Computed values

1. Cs2KGaF6 (space group Fm-3m), +3% uniaxial strain along [001]: PET-OMat-S+D3(BJ) (machine-learned potential) volume 18.9 Å³/atom
2. rhombohedral Ir₄P₄Se₃S (space group R3, #146): SCAN mh* (harmonic average over directions) 0.493 m_e
3. orthorhombic MgVO₃ (space group Cmcm, #63), under biaxial strain of -3% in the (010) plane, other dimensions fixed: OFR2 reflectance R at λ = 589 nm 15.74 %, real part of the complex refractive index at 589 nm 2.158, extinction coefficient at 589 nm 0.520, real part of the complex refractive index at 193 nm 1.978, extinction coefficient at 193 nm 0.931
4. rhombohedral Y₅O (space group R-3m, #166): optPBE-vdW formation energy per atom -0.98 eV/atom
5. orthorhombic Mn₅CuGe₂ (space group Amm2, #38): MACE-MPA-0 (machine-learned potential) volume 12.5 Å³/atom
6. orthorhombic Y₈C₂BiPb₃ (space group Amm2, #38): r2SCAN+rVV10 DOS near EF (about ±0.4 eV) 0.438 states/eV per atom
7. anti-ThCr2Si2-type Gd₂BiO₂, under biaxial strain of +2% in the (001) plane, other dimensions fixed: PBEsol DOS near EF (about ±0.2 eV) 0.147 states/eV per atom, spin polarization near the Fermi level -11.20 %, largest local magnetic moment (spin contribution) 6.837 Bohr magnetons, energy difference ΔE with respect to the unstrained lattice 9.556 meV/atom, average of the two in-plane principal stresses (tension taken as positive) 3.627 GPa
8. rhombohedral FeZnPb₂O₆ (space group R3, #146), +3% uniaxial strain parallel to [0001]: HSE06 total magnetic moment per atom 0.21 μB per atom
9. orthorhombic AlGa₂N₂P (space group Imm2, #44): HSE06 (remark: doubtful: it includes the strain energy of another functional's geometry) formation energy per atom -0.58 eV/atom
10. trigonal V₂O (space group P-3m1, #164), same cell size and shape as Ti₂O: r²SCAN DOS near EF (about ±0.2 eV) 1.376 states/eV per atom, mean magnitude of the group velocity on the Fermi surface 2.539 10⁵ m/s
11. ScZr4In (space group Cmmm): HSE06 (remark: without LO-TO splitting) ω_max(Γ) 217 cm^-1
12. NpFe2Si2 (space group I4/mmm): LDA (remark: doubtful: the run may have ended in a false, metastable or unconverged electronic or spin state) DOS near EF (about ±0.2 eV) 2.874 states/eV per atom, largest local magnetic moment (spin contribution) 0.000 Bohr magnetons